Computed values

Within DFT (PBEsol), I$_{6}$LiNaRe (P312) (remark: not the ground state; doubtful: it includes the strain energy of another functional's geometry) is found to have a mixing energy relative to Li$_{2}$ReI$_{6}$ and Na$_{2}$ReI$_{6}$ in the P$\bar{3}$1m structure of 4.871 meV/atom.